- triclinic Co6CrO8 in P-1: PBE+U magnetic moment 1.33 μB/atom
- Li2NbBiO6 in R-3: PBE0@PBE theoretical smallest direct gap 3.832 eV
- tetragonal ordered In0.5Ga0.5S in P4/mmm: PET-OMAD-S (machine-learned potential) elastic constant C44 20.69 GPa, Poisson's ratio (Hill average) 0.350, longitudinal speed of sound in a polycrystal 4.307 km/s, transverse speed of sound in a polycrystal 2.067 km/s, elastic Debye temperature 255.2 K
- trigonal GeBi3SbS7 in P3m1, -3% (0001) biaxial strain, out-of-plane dimension fixed: HSE06@PBE theoretical band gap 0.80 eV